Task: estimate the DFT-LDA result for W2CoAl3 (R-3m) (-1.5% biaxial strain in the (0001) plane).
Answer: DOS within ~0.2 eV of EF 0.305 states/eV per atom